Simulation summary

With MACE-MPA-0 (machine-learned potential), we obtain for ordered ZnSe0.4Te0.6 [R3m] (biaxially strained by -2.4% in the (0001) plane) a total energy per atom referenced to zero strain of 10.09 meV per atom and a mean in-plane normal stress in the tension-positive convention of -2.525 GPa.